Computed values

amorphous AlOF model, ligand transfer F* + B(CH3)3 → CH3* + BF(CH3)2, which hands CH3 to a top Al atom (originally bonded to 4 F and 2 O), in-plane supercell area: 1.39 nm2
functional: r²SCAN+rVV10
remark: this method missed its lab check on barriers; one site of one small amorphous model; the starting site has a lower form
Ea from the adsorbed state: 1.49 eV
TS energy relative to separated reactants: 0.99 eV
reverse activation barrier relative to the adsorbed products: 0.13 eV